First-principles data

According to DFT (r2SCAN), a neutral O vacancy defect in Ca5Co3Si4O16 (space group P-1) (oxygen-rich environment) has a defect formation energy of 5.60 eV.
According to r2SCAN+rVV10, a neutral Ag vacancy defect in Ag3Hg2In3Te8 (space group P-4) (silver-rich environment) has a defect formation energy of 0.39 eV.
According to hybrid DFT (HSE06), a neutral S vacancy defect in AgHg2AlS4 (space group I-42m) (sulfur-rich environment) has a defect formation energy of 2.12 eV.
At the r2SCAN+rVV10 level, a neutral Te vacancy defect in SrBi2Te4 (space group R-3m) (tellurium-rich environment) shows a defect formation energy of 2.21 eV.
According to r2SCAN+rVV10, a neutral Te vacancy defect in Cu2MgSiTe4 (space group I-4) (tellurium-rich environment) has a defect formation energy of 2.45 eV.
At the r2SCAN+rVV10 level, a neutral vanadium vacancy defect in CaVO2 (space group R-3m) (vanadium-rich environment) shows a defect formation energy of 1.68 eV.
According to DFT (r2SCAN), a neutral O vacancy defect in Li7Nb12O24 (space group P-1) (oxygen-rich environment) has a defect formation energy of 5.25 eV.
At the DFT (r2SCAN) level, a neutral N vacancy defect in Y5ScN6 (space group C2/m) (nitrogen-rich environment) shows a defect formation energy of 2.83 eV.
According to DFT (r2SCAN), a neutral O vacancy defect in Ca2Co3O8 (space group C2/m) (oxygen-rich environment) has a defect formation energy of 2.17 eV.
According to DFT (r2SCAN), a neutral C vacancy defect in HfNb3C4 (space group R-3m) (carbon-rich environment) has a defect formation energy of 0.07 eV.
At the DFT (r2SCAN) level, a neutral C vacancy defect in TaNb4C4 (space group I4/m) (carbon-rich environment) shows a defect formation energy of 1.35 eV.
At the r2SCANh level, a neutral O vacancy in MnTaO4 (space group P-1) (O-rich) shows a defect formation energy of 3.61 eV.